Crystal, System, Theory, Remark, Result
"ZrO2(-111) (monoclinic, hydroxylated, bridging OH at 4.5 nm⁻²)", "F atom (bonded to Xe) of intact adsorbed XeF2, coverage 0.75 per nm²", r²SCAN ΔSCF on r²SCAN+rVV10 geometries, "not checked against measurements; at best metastable, as a reacted form is lower", initial-state contribution to the fluorine 1s chemical shift from fluorine bonded to xenon in XeF2 vapour 0.53 eV
am-HfO2 with a surface F concentration of 6.7 at./nm², "F atom (bonded to Mo; one of 3 alike) of intact adsorbed MoF6, coverage 0.84 per nm²", r²SCAN ΔSCF on r²SCAN+rVV10 geometries, "not checked against measurements; one small patch, and a learned potential made the glass; the surface is metastable, as it has a lower form; a bond of the surface opens", initial-state contribution to the fluorine 1s chemical shift from fluorine bonded to molybdenum in MoF6 vapour -1.10 eV
bare AlN(10-10), "F atom (in F4Mo; bonded to Mo, and to Al of the surface; F-Mo 2.17 Å, F-surface Al 1.79 Å; one of 2 alike) of reacted MoF6 (split into F4Mo (on Al and N) and 2 × F (on Al)), coverage 1.08 per nm²", r²SCAN ΔSCF on r²SCAN+rVV10 geometries, not checked against measurements; other products may be lower, initial-state contribution to the fluorine 1s chemical shift from fluorine bonded to molybdenum in MoF6 vapour -1.43 eV
hydroxylated wurtzite ZnO(0001) with a bridging OH density of 5.6 × 10¹⁴ cm⁻², "F atom (bonded to Cl) of intact adsorbed ClF3, coverage 0.92 per nm²", r²SCAN ΔSCF on r²SCAN+rVV10 geometries, "not checked against measurements; the slab has an unscreened polarization field; partly dissociated, with a bond stretched by over 18%; at best metastable, as a reacted form is lower; a bond of the surface opens", "initial-state part of the F 1s shift (relative to F bonded to Cl in gaseous ClF3, 1.71 Å from its heavy neighbour) -1.64 eV"